Computed values

1. bare (100)-oriented silicon surface with asymmetric dimers in a primitive (2×2) pattern, C atom (bonded to 2 F and C, and to Si of the surface; one of 2 alike) of intact adsorbed hexafluorobutadiene, coverage 0.85 × 10¹⁴ cm⁻²: HSE06 ΔSCF on r2SCAN+rVV10 geometries (remark: its lab check passed, but had no case like this) core-level C 1s binding energy (from the vacuum level of the adsorbate-free surface, calibrated to one measured line) 293.17 eV
2. p(2×1)-O/Mo(110) (0.5 ML, threefold hollow), C atom (bonded to 3 H and N; one of 6 alike) of intact adsorbed ZrCp(NMe2)3, coverage 0.89 × 10¹⁴ cm⁻²: r2SCAN ΔSCF on r2SCAN+rVV10 geometries (remark: its lab check passed, but had no case like this; at best metastable, as a reacted form is lower) core-level C 1s binding energy (from the Fermi level, calibrated to one measured line) 285.23 eV
3. pristine am-InGaZnO4 surface, C atom (bonded to H and 2 C; one of 5 alike) of intact adsorbed aniline, coverage 0.86 × 10¹⁴ cm⁻²: r2SCAN ΔSCF on r2SCAN+rVV10 geometries (remark: its lab check passed, but had no case like this; one small patch, and a learned potential made the glass) core-level C 1s binding energy (from the vacuum level of the adsorbate-free surface, calibrated to one measured line) 290.82 eV
4. bare CoSi2(111), ending in a Si-Co-Si trilayer, C atom (in C4F5; bonded to 2 C, and to Co of the surface) of reacted hexafluorobutadiene (split into C4F5 (on Co and Si) and F (on Si)), coverage 0.91 per nm²: RPBE ΔSCF on r2SCAN+rVV10 geometries (remark: its lab check passed, but had no case like this; other products may be lower) core-level C 1s binding energy (from the Fermi level, calibrated to one measured line) 283.15 eV
5. a-SiO2 with OH coverage of 4.1 nm⁻², C atom (in a molecule with no bond to the surface; bonded to 3 H and C) of intact adsorbed acetic acid, coverage 0.69 × 10¹⁴ cm⁻²: PBEsol ΔSCF on r2SCAN+rVV10 geometries (remark: its lab check passed, but had no case like this; one small patch, and a learned potential made the glass; the surface is metastable, as it has a lower form) core-level C 1s binding energy (from the vacuum level of the adsorbate-free surface, calibrated to one measured line) 291.09 eV
6. hydroxylated (-111) surface of monoclinic HfO2 with 2.3 terminal and 2.3 bridging OH groups per nm², C atom (bonded to O and Ru; one of 3 alike) of intact adsorbed tricarbonyl(1,3-cyclohexadiene)ruthenium, coverage 0.76 × 10¹⁴ cm⁻²: PBEsol ΔSCF on r2SCAN+rVV10 geometries (remark: its lab check passed, but had no case like this; less sure, as electrons probably drifted into a level that the hole pulls down) core-level C 1s binding energy (from the vacuum level of the adsorbate-free surface, calibrated to one measured line) 292.74 eV
7. β-Si3N4 (0001) facet functionalized with NH2 at 6.0/nm² and NH at 6.0/nm², C atom (in C10H24MoN3; bonded to 3 H and N; one of 2 alike) of the adsorbed product of the step N-H* + Mo(NtBu)2(NMe2)2 → N-Mo(NtBu)2(NMe2)* + HNMe2, coverage 0.67 × 10¹⁴ cm⁻²: HSE06 ΔSCF on r2SCAN+rVV10 geometries (remark: its lab check passed, but had no case like this; the product may have lower forms) core-level C 1s binding energy (from the vacuum level of the adsorbate-free surface, calibrated to one measured line) 289.77 eV
8. a-Al2O3 with OH coverage of 7.2 nm⁻², C atom (bonded to 3 H and Al; one of 2 alike) of intact adsorbed AlMe2(OiPr), coverage 0.90 × 10¹⁴ cm⁻²: r2SCAN ΔSCF on r2SCAN+rVV10 geometries (remark: its lab check passed, but had no case like this; one small patch, and a learned potential made the glass; the surface is metastable, as it has a lower form; a bond of the surface opens) core-level C 1s binding energy (from the vacuum level of the adsorbate-free surface, calibrated to one measured line) 288.14 eV